Computed values

According to rev-vdW-DF2, CH2NC(CH3)NC on the (0001) surface of cobalt has a smallest bond length between C of the adsorbate and Co of the surface of 1.87 angstrom, a smallest bond length between N of the adsorbate and Co of the surface of 1.97 angstrom, a length of the longest C-N bond within the adsorbed species of 1.42 angstrom and a r(C–C) within the adsorbate of 1.49 angstrom.